{"formula": "As24Sb7Te48V", "sg": "Cm", "xc": "r²SCAN+rVV10", "volume [Å³ per atom]": 31.0}